Calculated properties

Calculations on NbB4 (Immm, no. 71) with DFT-LDA yield an electronic DOS in a window of about ±0.2 eV centered on the Fermi energy of 0.301 states/eV per atom.
With hybrid DFT (HSE06), we obtain for Ta2V2CN (P-3m1, no. 164) a formation energy per atom of -0.8 eV/atom.